{"compound": "NaSnP (11-20)", "space_group": "P6_3mc", "system": "9.8 Å thick film", "method": "DFT (PBE)", "ionization potential [eV]": 3.81}
{"compound": "ordered RbBr0.5I0.5 (110)", "space_group": "P4/mmm", "system": "14.2 Å thick film", "method": "PBE+D4", "ionization potential [eV]": 5.71}
{"compound": "AsP", "space_group": "C2", "system": "freestanding sheet, 1-layer-thick film", "method": "HSEsol", "ionization potential [eV]": 4.99}
{"compound": "BiSbGa2Te6", "space_group": "Pm", "system": "sheet, 1 layer", "method": "r2SCAN meta-GGA", "remark": "doubtful", "ionization potential [eV]": 4.95}
{"compound": "HfSSe", "space_group": "P3m1", "system": "freestanding sheet, 5-layer", "method": "r2SCAN meta-GGA", "remark": "doubtful", "ionization potential [eV]": 5.85}
{"compound": "Ga2NAs (11-20)", "space_group": "R3m", "system": "7.3 Å thick film", "method": "r2SCAN meta-GGA", "ionization potential [eV]": 5.15}
{"compound": "ordered PbS0.5Se0.5 (110)", "space_group": "P4/mmm", "system": "12.2 Å thick film", "method": "DFT (PBE)", "ionization potential [eV]": 4.49}
{"compound": "ordered LiCl0.5Br0.5 (110)", "space_group": "P4/mmm", "system": "16.0 Å thick film", "method": "TPSS", "ionization potential [eV]": 6.95}